First-principles data

Compound; Symmetry; Method; Remark; Result
CuAu(101)/Al-terminated γ-LiAlO2-type LiAlO2(101) stack; -; r2SCAN+rVV10 with HSE06 band edges; -; electron barrier 3.50 eV
GaN/amorphous Ga0.9Hf0.1O1.13N0.28 interface; -; r2SCAN with hybrid band edges; "a learned potential made the glass; this method failed a lab check: barrier for electrons"; electron barrier 0.356 eV
hexagonal Co3InSn2; #191; DFT-PBEsol; the magnetic order is undecided; "largest atomic moment 0.30 μB; magnetisation 0.10 T; size of the spin polarisation at Fermi level 64 %; lead of parallel spins over the best other order 0.0 meV per magnetic atom"
Re/InP(110); -; r2SCAN with HSE06 band edges; "this method failed a lab check: a barrier's change between two contacts on one III–V crystal; this method failed a lab check: a barrier's change between two nitrides or other such compounds on Si or Ge"; "electron barrier 0.214 eV; hole barrier 1.12 eV"
amorphous SiO2/HfO2 interface modified by an oxide layer of 75 at.% Ta and 25 at.% Mo on a cation basis; -; DFT (r2SCAN); a learned potential made the glass; "threshold shift -0.332 V; added thickness 3.63 Å; energy per cation from its crystalline oxide 0.111 eV"
Zn0.4375Mg0.5625S0.5625Te0.4375/InP, (110) orientation, at the in-plane lattice constant of InP; -; HSE06+SOC; this method failed a lab check: barrier for electrons; electron barrier from the first layer into the second -0.750 eV
Na(110)/Sr-terminated orthorhombic perovskite-type SrHfO3(101) stack; -; r2SCAN+rVV10; -; spacing 2.72 Å
film of CdZnTe2(100) [zincblende (110)] on Sr2PdO3(001); -; r2SCAN+rVV10; -; "work of separation 0.412 J/m²; shortest distance across 2.27 Å; interface dipole 1.87 eV"
BaMg2As2(10-11) grown on Se(10-10), lattice match 2; -; r2SCAN+rVV10 with HSE06 band edges; -; "valence offset (film less substrate) 0.608 eV; conduction offset (film less substrate) 0.606 eV"
film of TeO3(01-12) on RuAl2(101); -; r2SCAN+rVV10; -; "work of separation 6.22 J/m²; shortest distance across 1.76 Å; interface dipole 3.05 eV"
orthorhombic AlFe2Tm6; #71; DFT (r2SCAN); -; "density 8.90 g/cm³; energy above competing phases 19 meV/atom; states at Fermi level 0.69 per eV per atom"
tetragonal Ag2AlGaS4; #82; DFT (r2SCAN); -; bulk modulus 69 GPa